Within r2SCAN, Cd1 O2 Tl1 (P4/mmm, No. 123) is found to have a shear modulus of 36 GPa and a Young's modulus of 99 GPa.
Within r2SCAN, layered perovskite Sr$_2$Nb$_2$O$_7$ (Cmc2$_1$, No. 36) is found to have a shear modulus of 62 GPa and a Young's modulus of 155 GPa.
WSiTe (P4/nmm) was studied in r2SCAN+D4, where its shear modulus equals 37 GPa and its Young's modulus equals 93 GPa.
Co1 Mn1 P8 (C2/c, No. 15) was studied in PBEsol, where its shear modulus equals 113 GPa and its Young's modulus equals 272 GPa.
Within r2SCAN, CoSn (P6/mmm) is found to have a shear modulus of 65 GPa and a Young's modulus of 163 GPa.
Mo3 O12 Y2 (P$\bar{1}$, No. 2) was studied in r2SCAN, where its shear modulus equals 34 GPa and its Young's modulus equals 89 GPa.
spinel CdGa$_2$O$_4$ (Fd$\bar{3}$m, No. 227) was studied in r2SCAN, where its shear modulus equals 59 GPa and its Young's modulus equals 159 GPa.
Within r2SCAN, Ca8Cr3RhV4O24 (P-1) is found to have a shear modulus of 103 GPa and a Young's modulus of 262 GPa.